Simulation summary

## Sn3GeO8 in P2/m
rSCAN results
remark: doubtful: it includes the strain energy of another functional's geometry
enthalpy of formation: -1.91 eV atom⁻¹